Crystal	Case	Theory	Remark	⁷⁵As nuclear quadrupole coupling constant [MHz]	net unpaired spin inside the atomic Voronoi polyhedron [electrons]
GaAs (gallium arsenide)	silicon–vacancy defect pair (Si(Ga)–V(Ga)), charge 0, spin 1, about C1 symmetry, nucleus: As with 3 Ga at 2.44 to 2.46 Å, 3.91 Å from the atom with the most spin	DD-PBE0 on HSE06 geometries	the ground state is unsure	55.5	0.407